r²SCAN-L run on Be2CdSe2Te [Cmc21] finished: average electron effective mass = 0.39 m_0
HSE run on TiTaWAl [F-43m] finished: lowest optical phonon frequency at Γ (imaginary shown as negative) = 156.7 1/cm
r²SCAN run on Bi4In4HgSe [R3m] finished: crystal density = 7.082 g/cm3, average nearest-neighbour interatomic distance = 2.839 angstrom, lattice parameter a = 4.734 angstrom, unit-cell edge length c = 57.08 angstrom, average distance from the Bi site to its 4 nearest neighbors = 2.906 angstrom
PET-OMat-S (machine-learned potential) run on Pt4I3Br5 [P1] finished: S-wave velocity of the polycrystalline material = 0.653 km/s, Debye characteristic temperature from elastic data = 65.18 K
r²SCAN run on Sc3YC2Se2 [P3m1] finished: E_form = -1.4 eV/atom
DFT-LDA run on FeCo [R-3m] finished: density of electronic states g(E) within roughly 0.4 eV on either side of the Fermi level = 1.084 states/eV per atom, DOS spin polarization near EF = -66.77 %, maximum spin magnetic moment on a single atom = 2.577 Bohr magnetons [measured: FeCo (Pm-3m): ordered moment = 2.9 μB (for Fe)]
MACE-MPA-0 (machine-learned potential) run on OsNb11 [Immm], at p = 12 GPa (remark: without LO-TO splitting) finished: maximum zone-center phonon frequency (no LO-TO splitting) = 256 1/cm
r²SCAN+rVV10 run on Sn2TaZrS4Se4 [C2/m] finished: E_form = -0.9 eV/atom